Simulation summary

Within PW91, Ba2Au3Sb3O8 (#155) is found to have a density of states within about 0.4 eV of the Fermi level of 0.374 states/eV per atom.
ordered Hf0.25Ti0.75O2 (#65) (+1.5% equibiaxial strain in (010)) was studied in PBE, where its volume equals 11.5 Å³/atom.
Within PBE+D3(BJ), MoPBr (#187) (external pressure of 1.5 GPa) is found to have a change in volume of -1.986 %.
Within PBEsol, HgBaBi (P-6m2) is found to have a volume of 35.1 Å³/atom.
Experiment gives InSe (rhombohedral, R3m) at ambient pressure a density of 5.53 g/cm³. Experiment gives InSe (γ, R3m) at ambient pressure a = 4.001 Å (single crystal). Within PBE+D3(BJ), γ-InSe (R3m) (at 1.5 GPa) is found to have a lattice constant a of 3.991 Å, a lattice constant c of 24.32 Å, a density of 5.756 g/cm³, a mean distance to the nearest neighbour of 2.644 Å, a shortest distance from In to its first shell of neighbours of 2.643 Å and a longest distance from In to its first shell of neighbours of 2.767 Å.
Re2MoO9 (#123) was studied in PET-OMat-S (machine-learned potential), where its volume equals 13.7 Å³/atom.
Ga4AsN3 (#215) was studied in PBEsol (remark: without LO-TO splitting), where its highest zone-center phonon equals 517 cm-1.
Within PBE+D3(BJ), Bi2SSeTe (#11) is found to have a density of 7.503 g/cm³ and a mean distance to the nearest neighbour of 2.909 Å.